{"formula": "CaZn2SiGe", "sg": "Cmcm, no. 63", "xc": "DFT (r2SCAN)", "energy of formation [eV per atom]": -0.3}